Computed values

Calculations on MnGeS4 (C2/m) with PBEsol+SOC yield a density of electronic states g(E) within roughly 0.2 eV on either side of the Fermi level of 0.277 states/eV per atom, a maximum site-projected spin moment of 2.790 μB and a max. abs. orbital moment on a single atom of 0.003 μB.
Calculations on Hf3PtS2Se6 (P2/m) (under uniaxial strain of +0.5% in the [010] direction) with r²SCAN+D3(BJ) yield an atomic volume of 24 Å^3/atom.
With PET-MAD-S 1.6 (machine-learned potential), we obtain for Sc3GeN2 (P63/mmc) (remark: without LO-TO splitting) a highest phonon wavenumber at q = 0 (without LO–TO splitting) of 553 cm^-1.
Calculations on La2Fe2CoPtB4 (C222) (-0.75% uniaxial strain along [001]) with hybrid DFT (HSE06) yield a calculated bandgap of 0.0 eV.
Calculations on YGaGe (P63/mmc) with DFT-PBEsol yield an atomic volume of 20 Å^3/atom.
Calculations on ZnPo (P63mc) (+3% biaxial strain in the (0001) plane, other dimensions held) with SG4 yield an energy relative to the unstrained structure of 14.84 meV/atom and a mean in-plane stress σ∥ (positive = tensile) of 2.554 GPa.
With BEEF-vdW, we obtain for Cs2KMoBrCl5 (I4mm) a magnetization M of 0.3 μB per atom.
Calculations on TaMnCu6 (P4/mmm) (lattice parameters set to TaMnNi6 values) with DFT-PBEsol (remark: doubtful) yield a magnetocrystalline anisotropy K per atom (K > 0 for an easy axis) of -0.487 meV/atom and a MAE density (easy axis if positive) of -6.845 MJ/m³.